Simulation summary

DFT (PBE) gives CaPd2As2 (space group No. 139) a density of states within about 0.2 eV of the Fermi level of 0.384 states/eV per atom, a Drude plasma energy (mean over directions) of 4.821 eV, a Drude plasma energy (in the basal plane) of 4.236 eV, a Drude plasma energy (along c) of 5.818 eV, a resistivity times mean free path, ρλ (mean over directions) of 14.62 10⁻¹⁶ Ω m² and a resistivity times mean free path, ρλ (in the basal plane) of 18.13 10⁻¹⁶ Ω m².
r2SCAN meta-GGA gives an ultrathin sheet of Nb2Te3Se (keeping the Hf2Te3Se lattice) (remark: doubtful) a work function of 5.0 eV.
Experimentally, Bi2S3 (Pnma) has a band gap of 1.3 eV (298 K). LDA (VWN) predicts that Bi2S3 (space group R-3m) has a calculated band gap of 0.4 eV.
PET-OMat-S (machine-learned potential) predicts that In4AlSb4As (space group Imm2) has a shear modulus (Hill average) of 20.78 GPa, a Young's modulus (Hill average) of 53.32 GPa, a Poisson's ratio (Hill average) of 0.283, a Vickers hardness (empirical estimate) of 3.138 GPa, a longitudinal speed of sound in a polycrystal of 3.648 km/s and a transverse speed of sound in a polycrystal of 2.008 km/s.
PET-OMat-S (machine-learned potential) gives PtCoSi2 (space group No. 26) ([100] axis strained uniaxially by -2.4%) an energy relative to the unstrained cell of 1.818 meV/atom and a uniaxial stress, positive in tension of -1.774 GPa.
DFT-LDA gives GaB5N4P2 (space group No. 8) (at 2 GPa) a volume of 11 Å³/atom.
DFT (PBEsol) predicts that Fe4GeSi3 (space group No. 146) (biaxially strained by -1% in the (0001) plane) has a volume of 11 Å³/atom.
r²SCAN+rVV10 predicts that MoSnS4 (space group P2/m) has a volume of 21 Å³/atom.